Simulation summary

We ran LDA on a (110)-oriented surface of tetragonal Zn$_3$Cu$_2$Ni [P4/mmm] (3.7 Å film) and found that its work function is 4.2 eV.